{"formula": "Ti2SiGe", "sg": "#47", "xc": "optB88-vdW", "formation energy [eV/atom]": -0.44}
{"formula": "SiGe7", "sg": "#215", "xc": "GFN1-xTB (tight binding)", "volume [Å³/atom]": 24.0}
{"formula": "magnesium zinc fluoride MgZnF4", "sg": "#141", "case": "at a pressure of 7.5 GPa", "xc": "DFT-PBE", "volume [Å³/atom]": 10.0}
{"formula": "indium aluminum oxide InAlO3", "sg": "#140", "xc": "DFT-PBEsol", "calculated band gap [eV]": 0.82}
{"formula": "PdPtTe2Se2", "sg": "#6", "xc": "PET-OMAD-S (machine-learned potential)", "lowest optical phonon at the zone centre (negative if imaginary) [cm⁻¹]": 67.69}
{"formula": "Ta2Ag intermetallic", "sg": "#140", "xc": "MS2", "remark": "doubtful: it includes the strain energy of another functional's geometry", "formation energy [eV/atom]": 0.51}
{"formula": "Mn2Fe3Co7", "sg": "Fmmm", "xc": "DFT-PBEsol", "remark": "doubtful", "density of states within about 0.4 eV of the Fermi level [states/eV per atom]": 1.365, "spin polarisation near the Fermi level [%]": -11.98, "largest spin moment on one atom [μB]": 2.281}
{"formula": "SnSiGe2O8", "sg": "P-1", "case": "-0.5% biaxial strain in the (001) plane", "xc": "DFT (r2SCAN)", "lattice constant a [Å]": 4.439, "lattice constant b [Å]": 5.267, "lattice constant c [Å]": 5.305, "density [g/cm³]": 6.101, "mean distance to the nearest neighbour [Å]": 1.837, "shortest distance from Si to its first shell of neighbours [Å]": 1.779}